[r²SCAN] Mo15Co (space group Pm-3m), neutral Mo vacancy (site 1 of 4), 32-atom cell, Mo-rich: formation energy = 3.1 eV
[HSE] (0001) V₂Mo₂Al₃ surface (space group #166), 18.4 Å film: density of states within about 0.2 eV of the Fermi level = 0.533 states/eV per atom